W cluster with 4 atoms on Cu(100), most stable configuration found, no reaction with the surface / RPBE (remark: the same calculation in r2SCAN+rVV10 missed its lab check) / energy gain per atom on clustering of isolated adatoms (positive if clustering is favourable): 2.39 eV / energy to remove one atom from the cluster as an isolated adatom: 3.37 eV / excess energy per atom relative to the bulk metal: 2.29 eV / E_bind per atom, free-atom reference (positive = stable): 5.36 eV / dissociation energy into adsorbed 2-atom and 2-atom clusters: 3.15 eV
cluster of 2 In atoms on the clean Ti termination of TiN(111), most stable configuration found, no reaction with the surface / RPBE (remark: the same calculation in r2SCAN+rVV10 missed its lab check; the program warned about an electronic state; the slab's magnetism may be an artefact) / energy gain per atom on clustering of isolated adatoms (positive if clustering is favourable): 0.09 eV / energy to remove one atom from the cluster as an isolated adatom: 0.17 eV
Ag cluster with 2 atoms on Ir(111), most stable configuration found, no reaction with the surface / r2SCAN+rVV10 (remark: this method missed its lab check) / energy gain per atom on clustering of isolated adatoms (positive if clustering is favourable): 0.05 eV / energy to remove one atom from the cluster as an isolated adatom: 0.09 eV / excess energy per atom relative to the bulk metal: 0.17 eV / E_bind per atom, free-atom reference (positive = stable): 3.01 eV
Re5 cluster adsorbed on monolayer WSe2, most stable configuration found, no reaction with the surface / rev-vdW-DF2 (remark: the same calculation in r2SCAN+rVV10 missed its lab check; rests on an intact structure that is metastable against reacting with the surface) / energy gain per atom on clustering of isolated adatoms (positive if clustering is favourable): 3.57 eV / energy to remove one atom from the cluster as an isolated adatom: 5.18 eV / dissociation energy into adsorbed 3-atom and 2-atom clusters: 5.54 eV
a 6-atom Al cluster on bare θ-TaN(0001), ending in Ta, lowest form found, unreacted with the surface / RPBE (remark: the same calculation in r2SCAN+rVV10 missed its lab check) / energy gain per atom on clustering of isolated adatoms (positive if clustering is favourable): 0.54 eV / excess energy per atom relative to the bulk metal: -0.84 eV / E_bind per atom, free-atom reference (positive = stable): 4.00 eV / dissociation energy into adsorbed 3-atom and 3-atom clusters: 1.27 eV
2-atom molybdenum nucleus on the graphene surface, most stable configuration found, no reaction with the surface / rev-vdW-DF2 (remark: the same calculation in r2SCAN+rVV10 missed its lab check) / energy gain per atom on clustering of isolated adatoms (positive if clustering is favourable): 2.08 eV / energy to remove one atom from the cluster as an isolated adatom: 4.17 eV / excess energy per atom relative to the bulk metal: 4.29 eV / E_bind per atom, free-atom reference (positive = stable): 2.47 eV
a 4-atom Cu cluster on bare AlN(10-10), lowest form found, unreacted with the surface / rev-vdW-DF2 (remark: the same calculation in r2SCAN+rVV10 missed its lab check; the flat form isn't level) / energy gain per atom on clustering of isolated adatoms (positive if clustering is favourable): 0.63 eV / energy to remove one atom from the cluster as an isolated adatom: 0.75 eV / excess energy per atom relative to the bulk metal: 0.83 eV / E_bind per atom, free-atom reference (positive = stable): 2.77 eV / dissociation energy into adsorbed 2-atom and 2-atom clusters: 0.54 eV
4-atom Zn nucleus on H-terminated Si(111) (1 H per top Si), most stable configuration found, no reaction with the surface / HSE06+D3(BJ)//r2SCAN+rVV10 (remark: the same calculation in r2SCAN+rVV10 missed its lab check) / energy gain per atom on clustering of isolated adatoms (positive if clustering is favourable): 0.10 eV / E_bind per atom, free-atom reference (positive = stable): 0.36 eV / dissociation energy into adsorbed 2-atom and 2-atom clusters: 0.18 eV
a 4-atom Pt cluster on a free monolayer of MoS2, with one top S in 16 missing, lowest form found, unreacted with the surface / HSE06+D3(BJ)//r2SCAN+rVV10 (remark: the same calculation in r2SCAN+rVV10 missed its lab check; each separated part has a vacancy of its own) / energy gain per atom on clustering of isolated adatoms (positive if clustering is favourable): -1.45 eV / dissociation energy into adsorbed 2-atom and 2-atom clusters: -0.68 eV
a 2-atom W cluster on α-cristobalite SiO2(101) with 4.9 F per nm², lowest form found, unreacted with the surface / r2SCAN+rVV10 (remark: this method missed its lab check; rests on an intact structure that is metastable against reacting with the surface; the flat form isn't level) / energy gain per atom on clustering of isolated adatoms (positive if clustering is favourable): 2.16 eV / energy to remove one atom from the cluster as an isolated adatom: 4.32 eV / excess energy per atom relative to the bulk metal: 5.94 eV / E_bind per atom, free-atom reference (positive = stable): 2.41 eV
a 6-atom Ir cluster on monolayer MoTe2, lowest form found, unreacted with the surface / HSE06+D3(BJ)//r2SCAN+rVV10 (remark: the same calculation in r2SCAN+rVV10 missed its lab check; rests on an intact structure that is metastable against reacting with the surface; the program warned about an electronic state) / energy gain per atom on clustering of isolated adatoms (positive if clustering is favourable): 1.16 eV / E_bind per atom, free-atom reference (positive = stable): 4.58 eV / dissociation energy into adsorbed 4-atom and 2-atom clusters: 2.52 eV
4-atom silver cluster on the bare (0001) face of β-Si3N4, most stable configuration found, no reaction with the surface / r2SCAN+rVV10 (remark: this method missed its lab check; the surface is metastable, as it has a lower form) / energy gain per atom on clustering of isolated adatoms (positive if clustering is favourable): 0.17 eV / energy to remove one atom from the cluster as an isolated adatom: 0.27 eV / excess energy per atom relative to the bulk metal: 0.49 eV / E_bind per atom, free-atom reference (positive = stable): 2.68 eV / dissociation energy into adsorbed 2-atom and 2-atom clusters: 0.38 eV